* Sn5S2Te3 (Cm, #8): HSE06 hybrid DFT calculated VBM–CBM gap 0.36 eV